RuSbTe in P21/c, on the lattice of RuAsTe | DD-RSH-CAM+SOC | calculated band-gap energy: 1.42 eV; vs expt.: unstrained RuSbTe (P21/c): band gap 0.5 eV